Computed values

trimethylsilylated amorphous SiO₂ (2.1 OSi(CH3)3 nm⁻², 2.1 OH nm⁻²), etch step (*O)3Si(OH) + HF(g) → (*O)2SiF(OH) + *OH (HF breaking the Si-O back bond), initial d(Si-O) = 1.60, 1.61, 1.62, 1.65 Å at the reacting Si, 1.60 Å bond broken, cell area 1.45 nm² by HSE06-D3(BJ)//r2SCAN+rVV10 with a CCSD(T) cluster correction (remark: r2SCAN+rVV10 missed its lab check on barriers; one patch of a glass that a learned potential made; one site of one small amorphous model) => activation energy Ea with respect to the adsorbed reactant state 1.58 eV, relative TS energy (separated reactants = 0) 1.20 eV, reverse barrier 0.58 eV
W(110) surface alloy with 25 at.% Ga in the outermost layer by RPBE (remark: the added element's arrangement is assumed) => electron work function 4.51 eV
c-[C(CH(CH₃)₂)CHCHC(CH₃)(O)CHCH]* + O* → c-[C(CH(CH₃)₂)CHCC(CH₃)(O)CHCH]* + OH* on Ru(10-15) by rev-vdW-DF2 (remark: not checked against measurements) => reaction energy E_rxn, non-interacting separate adsorbates 0.26 eV
bare Si(100), with buckled dimers (p(2×2)), reaction GeCl4 → GeCl3* + Cl*, 1.18 nm² cell by rev-vdW-DF2//r2SCAN+rVV10 (remark: r2SCAN+rVV10 missed its lab check on barriers; a lower path may exist) => ETS − E(separated reactants) -0.38 eV
HfO₂(-111) (monoclinic, hydroxylated, 2.3 terminal OH nm⁻² + 2.3 bridging OH nm⁻²), intact adsorbed SiF4, at a coverage of 0.76/nm² by r2SCAN on r2SCAN+rVV10 geometries => adsorbate-induced vacuum level shift relative to the adsorbate-free surface 0.48 eV
amorphous InGaZnO₄ cooled from the melt at 270 K/ps, Zn atom (bonded to 3 O; to 4 O without the defect; 2.39 Å from the defect) at an O vacancy holding one H (charge +1; as H on metal; the missing O was bonded to 1 In, 1 Ga and 2 Zn; nearest metals Ga at 1.9 Å, Zn at 2.4 Å, Zn at 2.5 Å, In at 2.8 Å and Ga at 3.3 Å) by HSE06 on r2SCAN geometries (remark: such values missed their lab check; a learned potential made the glass) => ⁶⁷Zn C_Q 48.7 MHz
MoOF4 adsorbed on Mo(110) precovered with 8.0 O per nm², 1.12 nm² cell by rev-vdW-DF2 (remark: the layer rearranges into a higher form than its reference, and a lower one may exist) => shortest adsorbate-surface Mo-Mo bond length 2.58 Å, smallest bond length between F of the adsorbate and Mo of the surface 2.11 Å, smallest bond length between O of the adsorbate and Mo of the surface 2.08 Å, r_max(Mo–F), adsorbate-internal bonds 2.06 Å, length of the Mo–O bond in the adsorbed state 2.21 Å
H-covered 4H-SiC(0001) with bilayer steps, apart from the reacting sites, reaction C2H5* → H* + C2H4(g) (β-hydride elimination; the group's β H atom goes to the C atom that bore the alkyl) at two neighbouring atoms of a step's edge (C-C2H5 and C-H), slab model with a 2.62 nm² lateral cell by r2SCAN+rVV10 => transition-state interatomic distance of the H–C bond made in the reaction 2.20 Å, TS bond length of the C–H bond that is cleaved 1.30 Å, C-C distance at the transition state (a bond that the reaction breaks, shorter of two) 2.56 Å, C-C distance at the transition state (a bond that the reaction breaks, longer of two) 3.41 Å, lower bound on ν‡ (imaginary mode, absolute value) 1154 cm^-1
bare TiN(100) surface, 1-octanethiol adsorbed, 1.78 nm² of surface per supercell by transition-state theory on rev-vdW-DF2//r2SCAN+rVV10 (remark: not checked against measurements) => Ea(molecular desorption, 250 °C) in the Arrhenius rate law 1.24 eV, log10 of the rate constant for non-dissociative desorption in s⁻¹ at 150 °C 4.6, log10 of the rate constant for non-dissociative desorption in s⁻¹ at 250 °C 7.5, log10 of the rate constant for non-dissociative desorption in s⁻¹ at 350 °C 9.4, log10 of the rate constant for non-dissociative desorption in s⁻¹ at 450 °C 10.8
zincblende Si₀.₅Ge₀.₅, P-vacancy pair (P_Ge–V_Si), an ordered alloy, charge -2, spin 1/2, about Cs symmetry, nucleus: Si with 4 Ge at 2.40 to 2.41 Å, 6.22 Å from the atom with the most spin, mean of 2 alike by PBEsol on HSE06 geometries (remark: the isotropic part lacks core polarization) => A_iso(²⁹Si) -8.09 MHz, ²⁹Si dipolar hyperfine coupling T (A∥ = a_iso + 2T) -0.82 MHz